First-principles data

When Ag2BiNi3 [P-6m2] (keeping the Ni3In2Bi lattice) is calculated with revTPSS, the electronic density of states near the Fermi level (within about 0.2 eV) is 0.836 states/eV per atom.

When LaHfBiO6 [P312] is calculated with DFT-HSE06, the E_form is -2.49 eV per atom.

When SrPbHf2S5O [Imm2] is calculated with DFT-r2SCAN (remark: doubtful), the average electronic part of the relative permittivity is 7.807 and the static refractive index n(0) averaged over directions is 2.794.

We ran DFT-PBEsol on Se6Ti2V [R-3] and found that its calculated energy gap is 0.00 eV.